Simulation summary

crystal; symmetry; method; volume [Å³/atom]
Ir2Co3; Immm; CHGNet 0.3.0 (machine-learned potential); 12.3